Calculated properties

Within PBEsol, CaAuSi3 in I4mm is found to have a calculated band gap of 0.00 eV.
Within PET-OMat-S (machine-learned potential), YSc2GaN4 in Cmmm ((001)-plane biaxial strain: -0.8%) (remark: without LO-TO splitting) is found to have a highest zone-center phonon of 611 cm-1.
Within HSEsol, LaRu2Sb2 in I4/mmm (remark: without LO-TO splitting) is found to have a highest zone-center phonon of 267 cm-1.
Within PBE0, Li2MgBr4 in Cmmm (remark: without LO-TO splitting) is found to have a highest zone-center phonon of 335 cm-1.
Within HSE06+D3(BJ), TiPt2S2Se4 in P3m1 ((0001)-plane biaxial strain: -1%) is found to have a calculated band gap of 0.00 eV.
Within HSE06, Mg3Co2Cu in Cmmm is found to have a formation energy of 0.29 eV/atom.
Within r2SCAN, Cu2Te2S in C2/m is found to have a mean distance from the Cu site to its first shell of neighbours of 2.576 Å.
CuAl3 in Pmmn was studied in rSCAN, where its density of states within about 0.2 eV of the Fermi level equals 0.281 states/eV per atom.
Within TM, aluminium monoxycarbide in P-4m2 ((001)-plane biaxial strain: +2%) is found to have an energy relative to the unstrained cell of 5.813 meV/atom and a mean in-plane stress, positive in tension of 4.162 GPa.
As measured, unstrained Ru (hexagonal, P63/mmc) has a band gap of 0 eV (a metal, no gap). Within LDA (VWN)+SOC, elemental ruthenium (+2% uniaxial deformation along [1-100], cell otherwise fixed) is found to have a calculated band gap of 0.00 eV.
In4NSb3 in P3m1 was studied in r2SCAN+SOC, where its volume equals 30.0 Å³/atom.
Within HSE06, AgHg2GaS4 in I-42m (remark: without LO-TO splitting) is found to have a highest zone-center phonon of 335 cm-1.
Within PBEsol, Tl2HgTe2 in P21/m is found to have a mean distance from the Tl site to its 6 nearest neighbours of 3.212 Å.
Within PBEsol+DMFT, TiSi2C3 in P63mc (uniaxial [0001] strain of +2%) is found to have a largest lasting moment of a d shell in the paramagnet of 0.015 μB and a largest instantaneous moment of a d shell of 1.463 μB.
Rb2CuAuO4 in Amm2 was studied in HSE06+BSE, where its binding energy of the lowest direct exciton equals 2.622 eV.
Within SOGGA, ScAuS2 in P3m1 is found to have a hole mass (harmonic mean over directions) of 0.386 m_e.
BaZn2Ge2 in Fmmm was studied in MACE-MPA-0 (machine-learned potential), where its formation energy equals -0.38 eV/atom.
Within PBEsol, Cu2CdGeTe4 in I-42m (+1.6% uniaxial strain along [001], other dimensions held) is found to have an energy relative to the unstrained cell of 1.540 meV/atom and a uniaxial stress, positive in tension of 1.086 GPa.
Within PBEsol, Ti3TaC in Pm-3m is found to have a Poisson's ratio (Hill average) of 0.301, a longitudinal speed of sound in a polycrystal of 6.142 km/s, a transverse speed of sound in a polycrystal of 3.277 km/s and an elastic Debye temperature of 445.8 K.
Mn2FeAl3 in P4/mmm was studied in PBEsol, where its volume equals 12.2 Å³/atom.
BaHfSe3 in P-1 was studied in DD-r2SCANH, where its calculated smallest direct gap equals 1.108 eV.
Within PET-OMAD-S (machine-learned potential), PdAl2 in Fm-3m is found to have a longitudinal speed of sound in a polycrystal of 5.897 km/s, a transverse speed of sound in a polycrystal of 2.925 km/s and an elastic Debye temperature of 379.9 K.
Zr3Ti3Ge2P in P-62m was studied in HSE06, where its formation energy equals -1.06 eV/atom.
Within r2SCAN+SOC, Ta2MoSi in Ama2 is found to have a formation energy of -0.39 eV/atom.